DFT results

- Hf2SiGeTe8 in Cm: PET-MAD-S 1.6 (machine-learned potential) (remark: doubtful: it includes the strain energy of another functional's geometry) formation energy -0.50 eV/atom
- CoNiCu in Imm2: PET-OMat-S (machine-learned potential) formation energy 0.09 eV/atom
- CdHg3Se4 in P-43m: GGA-PBEsol (remark: doubtful: it includes the strain energy of another functional's geometry) formation energy -0.27 eV/atom
- LuAuGe in P6_3mc: LDA formation energy -0.84 eV/atom
- Mg2SiGeO6 in R3: GGA-PBE formation energy -2.35 eV/atom
- ZrSn3Se8 in P-3m1: optB88-vdW formation energy -0.53 eV/atom
- HfGeZr2O8 in P-42m: vdW-DF-C09 (remark: doubtful: it includes the strain energy of another functional's geometry) formation energy -3.30 eV/atom
- Ba2Sn in Pnma: GGA-PBE formation energy -0.61 eV/atom
- HfZrTi2Ge2Si6 in C2: GGA-PBEsol formation energy -0.59 eV/atom
- BaPtSi3 in I4mm: MACE-MPA-0 (machine-learned potential) formation energy -0.60 eV/atom
- RuCoNi2PtAl5 in Amm2: PET-OMat-S (machine-learned potential) formation energy -0.72 eV/atom
- NaLaHf2O6 in I-42m: MACE-MPA-0 (machine-learned potential) formation energy -3.43 eV/atom
- Ga2LuAlO6 in R3: GGA-PBEsol (remark: doubtful) formation energy -2.67 eV/atom
- In3AlGaN5 in Cm: PET-OMAD-S (machine-learned potential) formation energy -0.38 eV/atom
- TiCrC2 in R-3m: GGA-PBEsol formation energy -0.45 eV/atom
- SnMoSe2S2 in Pm: PBE+D3(BJ) formation energy -0.46 eV/atom
- CrSi2 in I4/mmm: GGA-PBE (remark: doubtful: it includes the strain energy of another functional's geometry) formation energy -0.31 eV/atom; vs lab value: CrSi2 (P6222): formation enthalpy = -77.3 kJ/mol (298 K)
- BaZn2As2 in Pnma: PET-OMat-S (machine-learned potential) formation energy -0.67 eV/atom
- GdY2Fe9 in R3m: GGA-PBE formation energy -0.04 eV/atom
- GaB2Al3N6 in P31m: GGA-PBEsol formation energy -1.10 eV/atom
- sudburyite (palladium antimonide): GGA-PBE formation energy -0.43 eV/atom
- YSc2AlN4 in Cm: PET-OMAD-S (machine-learned potential) formation energy -1.73 eV/atom
- Zr2GaSb in Amm2: GGA-PBEsol formation energy -0.68 eV/atom
- NbIr3 in Pm-3m: RPBE (remark: doubtful: it includes the strain energy of another functional's geometry) formation energy -0.62 eV/atom